{"compound": "Fe3GaIn2", "space_group": "P4/mmm", "method": "DFT (PBEsol)", "remark": "without LO-TO splitting", "highest-frequency Γ mode without LO–TO splitting [cm^-1]": 246}
{"compound": "WSTe", "space_group": "P63mc", "method": "r²SCAN+D3(BJ)", "heat of formation [eV per atom]": -0.47}
{"compound": "ordered Si0.5Ge1.5N2O", "space_group": "P1", "system": "(001)-plane biaxial strain: +4.5%", "method": "r²SCAN+rVV10", "electron band mass [m₀]": 0.34}
{"compound": "C15Bi2O15W3", "space_group": "P-1", "system": "under 1 GPa", "method": "r²SCAN+rVV10", "lowest ω_opt(Γ) (< 0 if imaginary) [cm^-1]": 18.28}
{"compound": "Ni2CuIn", "space_group": "P4/mmm", "method": "RPA@r²SCAN", "heat of formation [eV per atom]": -0.09}
{"compound": "CuB2GeO6", "space_group": "R-3", "method": "MACE-MPA-0 (machine-learned potential)", "lowest ω_opt(Γ) (< 0 if imaginary) [cm^-1]": 166.5}
{"compound": "FeSb2O6", "space_group": "P-31m", "method": "DFT (PBEsol)", "atomic volume [Å3/atom]": 11.7}
{"compound": "Ta2CoMo6", "space_group": "C2/m", "method": "HSE12s", "magnetic moment per atom [μB per atom]": 0.28}
{"compound": "TaPd2Au", "space_group": "I4/mmm", "method": "EAM (force field)", "remark": "doubtful: it relaxed to a cell whose proportions differ from the given one's by over 8%", "stiffness matrix element C11 [GPa]": 169.1, "stiffness matrix element C12 [GPa]": 227.2, "stiffness matrix element C13 [GPa]": 165.7, "stiffness matrix element C33 [GPa]": 215.1, "stiffness matrix element C44 [GPa]": 51.16}
{"compound": "CrRh3", "space_group": "Pm-3m", "method": "WC", "electronic density of states near the Fermi level (within about 0.2 eV) [states/eV per atom]": 0.978, "average Fermi velocity [10⁵ m/s]": 4.758, "spin polarization around the Fermi energy [%]": 36.97, "maximum local spin moment [μB]": 1.758}
{"compound": "Mg2Cr2O7", "space_group": "C2/m", "system": "uud state", "method": "DFT (LDA)", "magnetic moment per atom [μB per atom]": 0.06}
{"compound": "SnZrGe2O8", "space_group": "P-42m", "method": "MACE-MPA-0 (machine-learned potential)", "remark": "without LO-TO splitting", "highest-frequency Γ mode without LO–TO splitting [cm^-1]": 780}